Relaxed structures from a DFT study of Mn on Al's site in Ga3AlAs4 (P-43m)

They can include metastable forms and reference structures, such as a clean host or a free molecule. Learned potentials proposed many of the starting structures, and made any amorphous part.

A periodic cell (Al5As24Ga18Mn, charge -1, net moment 5 μB), relaxed in HSE06:
48
Lattice="-5.6712 -5.6712 5.6712 -5.6712 5.6712 5.6712 -5.6712 0 -11.3425" pbc="T T T"
As -7.076 1.4 -7.109
Al -5.661 0.006 -5.692
Ga -8.501 2.822 -5.709
Ga -8.505 -2.827 -5.646
As -7.069 -1.392 -4.257
As -9.929 1.427 -4.257
As -9.895 -4.217 -4.221
Ga -11.319 -2.826 -2.834
Ga -5.671 -2.822 -2.828
Ga -14.175 -0.037 -2.834
Ga -8.513 0.008 -2.842
Ga -2.838 0.031 -2.844
Ga -11.377 2.82 -2.825
As -7.079 -4.245 -1.398
As -9.934 -1.387 -1.399
As -4.239 -1.417 -1.42
As -12.773 1.399 -1.395
As -7.088 1.427 -1.427
As -9.922 4.25 -1.429
Ga -8.508 -2.815 -0.002
Al -11.355 0.008 0.024
Al -5.662 0.008 -0.025
Ga -8.508 2.843 -0.002
As -9.936 -4.244 1.396
As -12.777 -1.418 1.418
As -7.082 -1.387 1.397
As -9.928 1.427 1.425
As -4.242 1.399 1.393
As -7.094 4.249 1.427
Ga -11.345 -2.822 2.825
Ga -5.696 -2.825 2.831
Ga -14.177 0.031 2.84
Ga -8.503 0.009 2.84
Ga -2.841 -0.038 2.832
Ga -5.638 2.821 2.823
As -7.119 -4.217 4.217
As -4.232 4.219 4.227
As -9.946 -1.392 4.255
As -4.267 -1.42 4.268
As -7.086 1.427 4.254
Ga -8.51 -2.828 5.641
Mn -5.674 -5.664 5.673
Al -11.355 0.005 5.692
Al -5.673 0.003 5.671
Ga -8.515 2.82 5.704
As -7.077 -1.42 7.073
As -9.939 1.4 7.107
As -7.115 4.215 7.115

A periodic cell (Al5As24Ga18Mn, charge +4), relaxed in HSE06 with forces of up to 0.11 eV/Å left:
48
Lattice="-5.6712 -5.6712 5.6712 -5.6712 5.6712 5.6712 -5.6712 0 -11.3425" pbc="T T T"
As -6.983 -1.307 -10.009
Ga -8.505 0.031 -8.505
As -7.094 1.455 -7.082
Ga -8.506 -2.823 -5.716
Al -5.683 -0.005 -5.644
Ga -8.51 2.829 -5.605
As -10.018 -4.31 -4.357
As -7.101 -1.433 -4.254
As -9.923 1.387 -4.257
Ga -11.383 -2.836 -2.855
Ga -8.499 -0.036 -2.828
Ga -2.85 -0.028 -2.831
Ga -11.263 2.807 -2.83
Ga -5.679 2.813 -2.826
As -9.917 -1.455 -1.438
As -4.264 -1.389 -1.406
As -12.752 1.445 -1.422
As -7.103 1.414 -1.411
As -9.93 4.289 -1.41
As -15.693 -1.276 -1.296
Ga -8.5 -2.871 0.003
Al -11.309 -0.012 -0.009
Al -5.7 -0.019 0.034
Ga -8.508 2.817 0.006
As -9.913 -4.25 1.439
As -7.105 -1.451 1.428
As -12.745 -1.398 1.417
As -9.908 1.411 1.426
As -4.27 1.47 1.443
As -7.09 4.305 1.406
Ga -5.623 -2.837 2.833
Ga -14.202 -0.011 2.803
Ga -8.497 -0.013 2.842
Ga -11.345 2.82 2.823
Ga -5.754 2.836 2.835
As -9.904 -1.432 4.249
As -4.247 -1.396 4.233
As -12.775 1.412 4.213
As -6.995 -4.309 4.339
As -7.091 1.408 4.255
Al -11.331 0.003 5.633
Ga -8.512 2.822 5.604
Mn -5.692 -5.652 5.674
Ga -8.517 -2.843 5.701
Al -5.677 0.003 5.655
As -7.101 -1.393 7.089
As -9.914 1.452 7.075
Ga -8.496 0.04 8.491

A periodic cell (Al5As24Ga18Mn, charge +4, net moment 2 μB), relaxed in HSE06:
48
Lattice="-5.6712 -5.6712 5.6712 -5.6712 5.6712 5.6712 -5.6712 0 -11.3425" pbc="T T T"
Mn -5.676 0.004 -11.333
As -9.926 -1.392 -7.085
As -7.096 1.447 -7.084
Ga -8.486 -2.82 -5.718
Al -5.675 -0.004 -5.663
Ga -8.503 2.831 -5.624
As -9.922 1.412 -4.257
As -9.882 -4.22 -4.227
As -7.089 -1.412 -4.248
Ga -11.381 -2.831 -2.832
Ga -14.16 0.02 -2.846
Ga -8.513 -0.012 -2.844
Ga -2.853 -0.027 -2.843
Ga -11.274 2.832 -2.831
Ga -5.668 2.818 -2.829
As -7.091 -4.248 -1.423
As -15.566 -1.425 -1.444
As -9.914 -1.425 -1.426
As -4.279 -1.405 -1.424
As -12.74 1.449 -1.425
As -7.096 1.418 -1.427
As -9.917 4.28 -1.402
Ga -8.508 -2.859 0.001
Al -11.329 -0.014 0.001
Al -5.692 -0.009 0.002
Ga -8.504 2.818 0.001
As -9.927 -4.246 1.42
As -12.735 -1.408 1.423
As -7.103 -1.426 1.42
As -1.464 -1.437 1.447
As -9.913 1.42 1.421
As -4.274 1.451 1.423
As -7.102 4.283 1.397
Ga -5.627 -2.829 2.829
Ga -14.159 -0.034 2.843
Ga -8.507 -0.017 2.84
Ga -2.855 0.02 2.842
Ga -11.356 2.815 2.822
Ga -5.739 2.839 2.83
As -7.125 -4.22 4.225
As -9.92 -1.415 4.25
As -7.092 1.409 4.251
Ga -8.517 2.823 5.61
Ga -8.525 -2.822 5.711
Al -11.341 -0.008 5.661
Al -5.674 0.009 5.671
As -7.089 -1.394 7.087
As -9.921 1.445 7.081

A periodic cell (Al5As24Ga18Mn, charge +2, net moment 2 μB), relaxed in HSE06:
48
Lattice="-5.6712 -5.6712 5.6712 -5.6712 5.6712 5.6712 -5.6712 0 -11.3425" pbc="T T T"
As -7.087 1.427 -7.08
Ga -8.479 -2.808 -5.713
Al -5.67 0.001 -5.661
Ga -8.497 2.833 -5.624
As -7.088 -1.419 -4.254
As -9.919 1.406 -4.253
As -9.884 -4.228 -4.226
Ga -2.866 -0.038 -2.86
Ga -11.377 -2.815 -2.823
Ga -8.497 -0.008 -2.833
Ga -11.282 2.838 -2.828
Ga -5.669 2.825 -2.83
As -7.09 -4.245 -1.422
As -15.562 -1.431 -1.444
As -9.914 -1.422 -1.421
As -4.278 -1.411 -1.419
As -12.747 1.429 -1.425
As -7.088 1.416 -1.42
As -9.92 4.266 -1.402
Ga -8.506 -2.843 -0.003
Al -11.329 0.002 -0.005
Al -5.687 0.004 0.004
Mn -0.007 0.005 0.008
Ga -8.507 2.82 -0.004
As -9.925 -4.244 1.415
As -12.736 -1.412 1.416
As -7.097 -1.423 1.418
As -9.923 1.417 1.417
As -4.267 1.431 1.425
As -7.096 4.266 1.399
As -1.466 -1.445 1.453
Ga -5.638 -2.815 2.818
Ga -8.517 -0.011 2.829
Ga -11.345 2.826 2.825
Ga -5.734 2.839 2.825
Ga -14.148 -0.042 2.854
Ga -2.857 0.045 2.854
As -7.128 -4.229 4.223
As -9.928 -1.419 4.25
As -7.096 1.406 4.25
As -4.257 -1.408 4.253
Ga -8.521 2.831 5.62
Ga -8.532 -2.81 5.707
Al -11.346 -0.001 5.657
Al -5.674 0.01 5.672
As -7.091 -1.405 7.091
As -9.932 1.424 7.08
Ga -8.488 0.049 8.486

A periodic cell (Al5As24Ga18Mn, charge -2, net moment 4 μB), relaxed in HSE06:
48
Lattice="-5.6712 -5.6712 5.6712 -5.6712 5.6712 5.6712 -5.6712 0 -11.3425" pbc="T T T"
As -7.077 1.399 -7.118
Al -5.669 0.008 -5.701
Ga -8.5 2.827 -5.714
Ga -8.502 -2.821 -5.645
As -7.065 -1.391 -4.254
As -9.932 1.433 -4.257
As -4.278 1.427 -4.277
As -9.888 -4.223 -4.221
Ga -11.312 -2.821 -2.834
Ga -5.671 -2.834 -2.829
Ga -14.175 -0.05 -2.836
Ga -8.517 0.017 -2.847
Ga -2.839 0.031 -2.847
Ga -11.383 2.827 -2.824
Ga -5.677 2.836 -2.842
As -7.069 -4.243 -1.389
As -9.926 -1.388 -1.394
As -4.241 -1.423 -1.422
As -12.775 1.393 -1.397
As -7.09 1.423 -1.419
As -9.923 4.246 -1.428
Ga -8.51 -2.833 0
Al -11.361 0.005 0.02
Al -5.656 0.006 -0.019
Ga -8.509 2.833 -0.002
As -12.776 -1.425 1.419
As -7.09 -1.388 1.392
As -9.93 1.426 1.421
As -4.235 1.395 1.393
As -7.092 4.243 1.425
Ga -5.698 -2.819 2.826
Ga -2.842 -0.051 2.833
Ga -14.173 0.033 2.843
Ga -8.5 0.017 2.843
Ga -5.629 2.828 2.822
As -7.121 -4.221 4.213
As -4.238 4.235 4.236
As -9.95 -1.391 4.25
As -4.274 -1.416 4.272
As -7.082 1.433 4.253
Ga -8.51 -2.819 5.637
Mn -5.677 -5.653 5.675
Al -11.348 0.005 5.7
Al -5.674 0.002 5.672
Ga -8.516 2.826 5.706
As -7.073 -1.416 7.073
As -9.936 1.398 7.11
As -7.112 4.229 7.11

A periodic cell (Al5As24Ga18Mn, charge -4, net moment 2 μB), relaxed in HSE06:
48
Lattice="-5.6712 -5.6712 5.6712 -5.6712 5.6712 5.6712 -5.6712 0 -11.3425" pbc="T T T"
As -7.077 1.401 -7.12
Ga -8.507 -2.825 -5.654
Al -5.673 0.015 -5.691
Ga -8.497 2.828 -5.713
Mn -11.361 5.638 -5.64
As -7.072 -1.387 -4.251
As -9.945 1.429 -4.267
As -9.89 -4.246 -4.246
Ga -11.301 -2.837 -2.854
Ga -8.508 0.028 -2.851
Ga -2.837 0.035 -2.853
Ga -5.672 -2.815 -2.824
Ga -14.168 -0.041 -2.844
Ga -11.379 2.821 -2.822
As -7.072 -4.25 -1.389
As -15.57 -1.427 -1.429
As -9.928 -1.382 -1.411
As -4.248 -1.404 -1.411
As -12.775 1.385 -1.391
As -7.079 1.428 -1.419
As -9.935 4.264 -1.418
Ga -8.503 -2.807 -0.009
Al -11.345 0.007 0.017
Al -5.67 0.01 -0.014
Ga -8.508 2.852 -0.008
As -9.941 -4.243 1.384
As -12.769 -1.407 1.411
As -7.089 -1.385 1.407
As -9.932 1.428 1.424
As -4.24 1.396 1.399
As -7.093 4.253 1.421
Ga -11.341 -2.814 2.817
Ga -5.704 -2.838 2.842
Ga -14.17 0.031 2.839
Ga -8.498 0.023 2.843
Ga -2.846 -0.043 2.834
Ga -5.626 2.838 2.828
As -7.106 -4.259 4.24
As -9.948 -1.388 4.253
As -4.284 -1.42 4.274
As -7.07 1.432 4.262
Ga -8.499 -2.836 5.628
Al -11.351 0.005 5.692
Al -5.679 -0.005 5.674
Ga -8.52 2.825 5.697
As -7.073 -1.435 7.07
As -9.942 1.397 7.108
As -7.133 4.209 7.125

A periodic cell (Al5As24Ga18Mn, charge -3, net moment 3 μB), relaxed in HSE06:
48
Lattice="-5.6712 -5.6712 5.6712 -5.6712 5.6712 5.6712 -5.6712 0 -11.3425" pbc="T T T"
As -7.075 1.395 -7.112
Al -5.665 0.006 -5.689
Ga -8.501 2.825 -5.718
Ga -8.509 -2.837 -5.647
As -7.077 -1.385 -4.258
As -9.933 1.434 -4.259
As -9.893 -4.24 -4.227
Ga -2.842 0.026 -2.852
Ga -11.312 -2.837 -2.843
Ga -5.675 -2.812 -2.829
Ga -14.167 -0.046 -2.842
Ga -8.513 0.02 -2.843
Ga -11.383 2.824 -2.825
As -7.073 -4.236 -1.391
As -9.932 -1.385 -1.403
As -4.242 -1.415 -1.416
As -12.771 1.39 -1.396
As -7.087 1.432 -1.422
As -9.928 4.255 -1.427
Ga -8.508 -2.807 0
Al -11.352 0.002 0.024
Al -5.668 0.003 -0.022
Mn -0.009 -0.006 0.007
Ga -8.51 2.851 -0.002
As -9.943 -4.238 1.393
As -12.774 -1.421 1.415
As -7.084 -1.384 1.406
As -1.446 -1.443 1.443
As -9.933 1.434 1.421
As -4.244 1.393 1.393
As -7.089 4.25 1.424
Ga -11.343 -2.816 2.829
Ga -5.695 -2.837 2.835
Ga -14.167 0.026 2.846
Ga -8.506 0.02 2.839
Ga -2.846 -0.041 2.837
Ga -5.629 2.826 2.825
As -7.115 -4.238 4.221
As -9.942 -1.386 4.257
As -4.276 -1.425 4.275
As -7.082 1.431 4.256
Ga -8.502 -2.834 5.637
Al -11.353 0.005 5.69
Al -5.672 0.002 5.67
Ga -8.517 2.821 5.707
As -7.065 -1.426 7.064
As -9.937 1.392 7.107
As -9.907 -1.431 9.903

A periodic cell (Al5As24Ga18Mn, charge +4, net moment 4 μB), relaxed in HSE06:
48
Lattice="-5.6712 -5.6712 5.6712 -5.6712 5.6712 5.6712 -5.6712 0 -11.3425" pbc="T T T"
As -7.094 1.44 -7.085
Mn -11.35 -5.659 -5.659
Ga -8.487 -2.816 -5.729
Al -5.674 0 -5.676
Ga -8.502 2.834 -5.637
As -9.923 1.421 -4.254
As -9.886 -4.226 -4.23
As -7.095 -1.417 -4.25
As -4.263 1.422 -4.247
Ga -8.505 -0.008 -2.855
Ga -2.852 -0.034 -2.85
Ga -11.377 -2.825 -2.835
Ga -11.288 2.836 -2.837
Ga -5.659 2.824 -2.838
As -7.094 -4.251 -1.413
As -15.572 -1.414 -1.438
As -9.921 -1.423 -1.417
As -4.282 -1.414 -1.419
As -12.749 1.437 -1.431
As -7.103 1.412 -1.409
As -9.926 4.267 -1.404
Ga -8.494 -2.847 -0.007
Al -11.336 -0.007 -0.012
Al -5.673 -0.002 0.007
Ga -8.504 2.825 -0.008
As -12.745 -1.416 1.432
As -7.103 -1.425 1.427
As -1.462 -1.434 1.442
As -9.931 1.412 1.428
As -4.266 1.442 1.431
As -7.108 4.266 1.409
Ga -5.62 -2.823 2.825
Ga -14.154 -0.035 2.843
Ga -8.499 -0.012 2.833
Ga -11.348 2.824 2.815
Ga -5.725 2.838 2.831
Ga -2.854 0.031 2.85
As -7.119 -4.229 4.226
As -9.923 -1.422 4.263
As -4.256 -1.392 4.255
As -7.098 1.418 4.254
Ga -8.518 2.828 5.622
Ga -8.516 -2.825 5.713
Al -11.337 -0.009 5.663
Al -5.675 0.009 5.671
As -7.087 -1.399 7.088
As -9.925 1.43 7.084
Ga -8.486 0.03 8.486

A periodic cell (Al5As24Ga18Mn, charge +2, net moment 2 μB), relaxed in DD-RSH-CAM:
48
Lattice="-5.6712 -5.6712 5.6712 -5.6712 5.6712 5.6712 -5.6712 0 -11.3425" pbc="T T T"
As -7.081 1.415 -7.081
Ga -8.474 -2.806 -5.708
Al -5.665 0.001 -5.665
Ga -8.49 2.826 -5.629
As -7.079 -1.408 -4.258
As -9.923 1.404 -4.258
As -9.849 -4.197 -4.191
Ga -14.151 0.042 -2.858
Ga -2.87 -0.035 -2.866
Ga -11.373 -2.813 -2.82
Ga -8.499 -0.005 -2.837
Ga -11.283 2.831 -2.822
Ga -5.668 2.827 -2.832
As -15.53 -1.468 -1.478
As -7.084 -4.243 -1.413
As -9.919 -1.409 -1.414
As -4.279 -1.407 -1.416
As -12.743 1.419 -1.415
As -7.085 1.417 -1.42
As -9.922 4.268 -1.398
Ga -8.506 -2.837 -0.003
Al -11.328 0.003 0.005
Al -5.688 0.005 -0.005
Mn -0.007 0.003 0.008
Ga -8.507 2.821 -0.004
As -9.931 -4.243 1.405
As -12.735 -1.409 1.414
As -7.093 -1.411 1.412
As -9.925 1.419 1.418
As -4.271 1.421 1.415
As -7.094 4.268 1.396
As -1.499 -1.482 1.487
Ga -5.641 -2.813 2.815
Ga -8.515 -0.008 2.832
Ga -11.346 2.829 2.826
Ga -5.731 2.833 2.819
Ga -14.144 -0.038 2.86
Ga -2.865 0.037 2.858
As -7.163 -4.198 4.188
As -9.937 -1.408 4.253
As -4.266 -1.407 4.264
As -7.092 1.404 4.255
Ga -8.528 2.824 5.623
Ga -8.537 -2.807 5.701
Al -11.35 0 5.66
Al -5.675 0.011 5.673
As -7.083 -1.405 7.082
As -9.938 1.413 7.081

A periodic cell (Al5As24Ga18Mn, charge +1, net moment 3 μB), relaxed in DD-RSH-CAM:
48
Lattice="-5.6712 -5.6712 5.6712 -5.6712 5.6712 5.6712 -5.6712 0 -11.3425" pbc="T T T"
As -7.075 1.393 -7.089
Ga -8.471 -2.819 -5.713
Al -5.655 -0.006 -5.679
Ga -8.476 2.835 -5.687
As -7.08 -1.406 -4.269
As -9.918 1.435 -4.278
As -4.26 1.42 -4.261
As -9.837 -4.196 -4.196
Ga -14.13 -0.004 -2.87
Ga -8.509 0.007 -2.852
Ga -2.874 -0.037 -2.852
Ga -11.314 2.854 -2.851
Ga -11.37 -2.835 -2.836
Ga -5.666 2.835 -2.829
As -15.51 -1.413 -1.459
As -7.09 -4.246 -1.412
As -9.925 -1.409 -1.425
As -4.287 -1.425 -1.414
As -12.736 1.418 -1.435
As -7.082 1.407 -1.417
As -9.915 4.254 -1.409
Ga -8.513 -2.833 -0.002
Al -11.337 0.006 -0.003
Al -5.683 -0.003 0.005
Ga -8.501 2.821 0.001
As -12.734 -1.424 1.407
As -7.095 -1.419 1.427
As -9.928 1.411 1.413
As -4.283 1.418 1.422
As -7.091 4.262 1.414
As -1.517 -1.423 1.475
Ga -5.647 -2.842 2.839
Ga -14.141 -0.042 2.85
Ga -8.505 0.009 2.848
Ga -11.351 2.831 2.824
Ga -5.683 2.858 2.846
Ga -2.888 0.014 2.867
As -7.188 -4.201 4.212
As -9.94 -1.396 4.264
As -4.282 -1.41 4.281
As -7.088 1.435 4.269
Ga -8.55 -2.81 5.699
Al -11.36 0.003 5.674
Al -5.673 0.024 5.672
Ga -8.536 2.833 5.667
Mn -5.673 5.651 5.669
As -7.063 -1.41 7.056
As -9.936 1.395 7.093

A periodic cell (Al5As24Ga18Mn, net moment 4 μB), relaxed in DD-RSH-CAM:
48
Lattice="-5.6712 -5.6712 5.6712 -5.6712 5.6712 5.6712 -5.6712 0 -11.3425" pbc="T T T"
As -7.099 1.414 -7.089
Ga -8.501 -2.856 -5.669
Al -5.69 -0.005 -5.69
Ga -8.494 2.864 -5.68
As -7.089 -1.415 -4.26
As -9.931 1.445 -4.27
As -4.296 1.425 -4.293
As -9.857 -4.263 -4.172
Ga -14.112 -0.016 -2.893
Ga -8.519 0.008 -2.854
Ga -2.892 0.006 -2.895
Ga -11.331 -2.848 -2.827
Ga -5.672 -2.836 -2.84
Ga -11.331 2.859 -2.826
As -15.524 -1.403 -1.487
As -9.925 -1.402 -1.411
As -4.272 -1.403 -1.431
As -12.749 1.412 -1.424
As -7.093 1.408 -1.426
As -9.912 4.263 -1.403
Ga -8.511 -2.83 -0.002
Al -11.337 0.009 0.006
Al -5.681 0.003 -0.007
Mn -0.004 -0.002 0.001
Ga -8.504 2.825 -0.001
As -12.745 -1.404 1.424
As -7.094 -1.407 1.411
As -9.919 1.41 1.423
As -4.27 1.412 1.412
As -7.097 4.265 1.405
As -1.499 -1.407 1.499
Ga -5.688 -2.853 2.827
Ga -11.343 -2.832 2.836
Ga -5.67 2.862 2.821
Ga -14.121 0.003 2.891
Ga -8.497 0.009 2.852
Ga -2.906 -0.001 2.891
As -7.169 -4.263 4.183
As -9.932 -1.407 4.259
As -4.297 -1.448 4.29
As -12.723 1.428 4.291
As -7.077 1.447 4.263
Ga -8.52 -2.849 5.657
Al -11.326 0.003 5.689
Al -5.672 0.018 5.67
Ga -8.517 2.864 5.664
As -7.047 -1.447 7.045
As -9.91 1.418 7.094

A periodic cell (Al5As24Ga18Mn, charge -1, net moment 5 μB), relaxed in DD-RSH-CAM:
48
Lattice="-5.6712 -5.6712 5.6712 -5.6712 5.6712 5.6712 -5.6712 0 -11.3425" pbc="T T T"
As -7.071 1.394 -7.109
Al -5.659 0.004 -5.696
Ga -8.494 2.814 -5.708
Ga -8.497 -2.819 -5.645
As -7.062 -1.385 -4.258
As -9.93 1.425 -4.258
As -9.876 -4.198 -4.202
Ga -2.846 0.031 -2.852
Ga -11.318 -2.817 -2.826
Ga -5.671 -2.822 -2.829
Ga -14.168 -0.038 -2.841
Ga -8.512 0.008 -2.841
Ga -11.377 2.813 -2.818
As -7.072 -4.245 -1.391
As -9.934 -1.38 -1.391
As -4.241 -1.417 -1.419
As -12.772 1.393 -1.388
As -7.085 1.424 -1.425
As -9.922 4.25 -1.427
Ga -8.508 -2.815 -0.002
Al -11.356 0.007 0.029
Al -5.661 0.008 -0.03
Ga -8.508 2.841 -0.002
As -9.942 -4.244 1.389
As -12.775 -1.418 1.417
As -7.082 -1.38 1.389
As -9.93 1.424 1.423
As -4.243 1.394 1.386
As -7.094 4.249 1.425
Ga -11.345 -2.822 2.826
Ga -5.697 -2.816 2.822
Ga -14.169 0.031 2.848
Ga -8.504 0.009 2.839
Ga -2.849 -0.038 2.838
Ga -5.638 2.814 2.815
As -7.137 -4.199 4.198
As -4.215 4.201 4.21
As -9.953 -1.385 4.256
As -4.273 -1.419 4.274
As -7.085 1.424 4.255
Ga -8.518 -2.82 5.64
Mn -5.674 -5.663 5.673
Al -11.357 0.003 5.695
Al -5.673 0.007 5.671
Ga -8.523 2.813 5.703
As -7.071 -1.42 7.067
As -9.944 1.394 7.107
As -7.132 4.197 7.133

A periodic cell (Al5As24Ga18Mn, charge +4), relaxed in DD-RSH-CAM:
48
Lattice="-5.6712 -5.6712 5.6712 -5.6712 5.6712 5.6712 -5.6712 0 -11.3425" pbc="T T T"
As -7.031 -1.318 -9.935
Ga -8.52 0.003 -8.484
As -9.923 -1.398 -7.076
As -7.115 1.464 -7.06
Mn -11.34 -5.651 -5.668
Ga -8.521 -2.851 -5.672
Al -11.337 0.001 -5.671
Al -5.707 -0.011 -5.676
Ga -8.563 2.866 -5.67
As -9.94 1.42 -4.259
As -4.282 1.4 -4.256
As -9.932 -4.266 -4.245
As -7.093 -1.427 -4.245
Ga -8.514 -0.01 -2.852
Ga -11.387 -2.849 -2.843
Ga -2.831 0.003 -2.844
Ga -11.31 2.824 -2.835
Ga -5.69 2.83 -2.847
As -9.923 -1.418 -1.42
As -4.254 -1.415 -1.404
As -12.764 1.442 -1.423
As -7.092 1.4 -1.418
As -9.93 4.274 -1.398
Ga -8.511 -2.857 -0.012
Al -11.357 -0.002 -0.011
Al -5.663 0.001 0.01
Ga -8.511 2.802 0
As -12.767 -1.407 1.408
As -7.094 -1.439 1.422
As -9.926 1.395 1.419
As -4.251 1.437 1.418
As -7.094 4.273 1.403
Ga -5.619 -2.848 2.844
Ga -14.185 -0.004 2.837
Ga -8.508 -0.014 2.845
Ga -11.334 2.833 2.837
Ga -5.693 2.827 2.827
As -9.929 -1.432 4.245
As -7.071 1.409 4.249
As -7.081 -4.279 4.264
As -12.743 1.397 4.257
Ga -8.489 -2.842 5.663
Al -11.317 -0.015 5.669
Ga -8.447 2.856 5.661
As -7.091 -1.398 7.074
As -9.902 1.453 7.059
Ga -8.481 0.008 8.48
As -9.984 -1.314 9.932

A periodic cell (Al5As24Ga18Mn, charge +4, net moment 2 μB), relaxed in DD-RSH-CAM:
48
Lattice="-5.6712 -5.6712 5.6712 -5.6712 5.6712 5.6712 -5.6712 0 -11.3425" pbc="T T T"
As -9.937 -1.394 -7.073
As -7.091 1.436 -7.079
Ga -8.473 -2.817 -5.72
Al -5.68 -0.012 -5.682
Ga -8.503 2.824 -5.629
As -9.928 1.413 -4.255
As -4.281 1.431 -4.269
As -9.838 -4.178 -4.174
As -7.082 -1.406 -4.248
Ga -14.145 0.024 -2.863
Ga -2.872 -0.025 -2.872
Ga -11.386 -2.82 -2.822
Ga -8.514 -0.02 -2.846
Ga -11.288 2.823 -2.824
Ga -5.672 2.814 -2.826
As -7.069 -4.238 -1.403
As -9.921 -1.41 -1.406
As -4.272 -1.406 -1.425
As -12.738 1.426 -1.412
As -7.107 1.411 -1.42
As -9.918 4.275 -1.402
Ga -8.508 -2.855 -0.008
Al -11.337 -0.016 0.013
Al -5.678 -0.014 -0.01
Ga -8.509 2.811 -0.002
As -12.747 -1.409 1.431
As -7.1 -1.417 1.41
As -9.913 1.414 1.426
As -4.275 1.428 1.413
As -7.103 4.274 1.404
As -1.481 -1.452 1.475
Ga -5.617 -2.82 2.812
Ga -8.503 -0.023 2.841
Ga -11.341 2.816 2.824
Ga -5.727 2.825 2.818
Ga -14.141 -0.029 2.867
Ga -2.865 0.021 2.856
As -7.17 -4.178 4.17
As -9.939 -1.404 4.251
As -7.087 1.411 4.251
Ga -8.508 2.824 5.62
Mn -5.674 -5.639 5.674
Ga -8.536 -2.819 5.708
Al -11.34 -0.015 5.677
Al -5.675 0.009 5.673
As -7.08 -1.398 7.073
As -9.924 1.433 7.073
As -9.868 -1.445 9.868

A periodic cell (Al5As24Ga18Mn, charge -2, net moment 4 μB), relaxed in DD-RSH-CAM:
48
Lattice="-5.6712 -5.6712 5.6712 -5.6712 5.6712 5.6712 -5.6712 0 -11.3425" pbc="T T T"
As -7.074 1.396 -7.117
Al -5.669 0.008 -5.704
Ga -8.49 2.821 -5.708
Ga -8.491 -2.811 -5.644
As -7.057 -1.385 -4.252
As -9.934 1.431 -4.26
As -4.284 1.425 -4.283
As -9.868 -4.201 -4.201
Ga -2.848 0.032 -2.855
Ga -11.311 -2.812 -2.824
Ga -14.166 -0.052 -2.844
Ga -8.516 0.018 -2.847
Ga -11.377 2.821 -2.815
Ga -5.678 2.831 -2.841
As -7.063 -4.246 -1.383
As -9.924 -1.381 -1.387
As -4.245 -1.419 -1.423
As -12.774 1.39 -1.393
As -7.087 1.419 -1.417
As -9.922 4.248 -1.424
Ga -8.51 -2.836 -0.001
Al -11.361 0.006 0.022
Al -5.655 0.007 -0.021
Ga -8.51 2.828 -0.002
As -12.771 -1.422 1.42
As -7.092 -1.381 1.384
As -9.932 1.422 1.419
As -4.236 1.392 1.389
As -7.094 4.245 1.421
Ga -5.7 -2.809 2.816
Ga -2.852 -0.053 2.842
Ga -8.5 0.018 2.842
Ga -11.342 2.832 2.841
Ga -5.634 2.823 2.812
Ga -14.164 0.033 2.852
As -7.14 -4.2 4.194
As -9.957 -1.385 4.248
As -4.219 4.212 4.217
As -4.281 -1.418 4.28
As -7.08 1.431 4.255
Ga -8.52 -2.81 5.636
Mn -5.677 -5.654 5.676
Al -11.347 0.004 5.702
Al -5.675 0.004 5.672
Ga -8.525 2.821 5.7
As -7.066 -1.419 7.066
As -9.939 1.395 7.11
As -7.132 4.205 7.13

A periodic cell (Al5As24Ga18Mn, charge -4, net moment 2 μB), relaxed in DD-RSH-CAM:
48
Lattice="-5.6712 -5.6712 5.6712 -5.6712 5.6712 5.6712 -5.6712 0 -11.3425" pbc="T T T"
Mn -5.692 -0.019 -11.316
As -9.954 -1.417 -7.057
As -7.07 1.386 -7.11
Al -5.659 0.007 -5.696
Ga -8.494 2.825 -5.723
Ga -8.495 -2.822 -5.649
As -7.064 -1.377 -4.261
As -9.934 1.431 -4.272
As -9.878 -4.221 -4.215
Ga -2.849 0.036 -2.863
Ga -11.312 -2.826 -2.838
Ga -5.671 -2.816 -2.834
Ga -14.15 -0.04 -2.847
Ga -8.513 0.017 -2.849
Ga -11.373 2.814 -2.82
As -9.94 -1.379 -1.393
As -4.247 -1.407 -1.413
As -12.764 1.383 -1.381
As -7.089 1.424 -1.421
As -9.928 4.26 -1.428
Ga -8.501 -2.808 -0.01
Al -11.353 0 0.034
Al -5.674 0.007 -0.03
Ga -8.508 2.849 -0.004
As -9.949 -4.24 1.379
As -12.779 -1.421 1.415
As -7.081 -1.382 1.398
As -9.932 1.42 1.421
As -4.253 1.392 1.38
As -7.09 4.252 1.428
As -1.482 -1.475 1.479
Ga -11.34 -2.817 2.828
Ga -5.692 -2.826 2.828
Ga -14.158 0.036 2.847
Ga -8.496 0.017 2.841
Ga -2.863 -0.031 2.839
Ga -5.634 2.823 2.824
As -7.126 -4.23 4.206
As -9.951 -1.38 4.264
As -12.732 1.422 4.288
As -7.078 1.427 4.271
Ga -8.505 -2.827 5.628
Al -11.356 0.001 5.698
Al -5.672 0.006 5.672
Ga -8.529 2.819 5.7
As -7.062 -1.425 7.055
As -9.943 1.382 7.109
As -9.891 -1.442 9.886
